formula & space group & theory & remark & E_mix (ref. Pd₃Pt₂NiGe₃ and Pd₃Pt₂NiSi₃, both Pm) [meV/atom] \\
\hline
monoclinic Pd₃Pt₂NiSi₂Ge & Pm & WC & doubtful: it includes the strain energy of another functional's geometry & -14.89 \\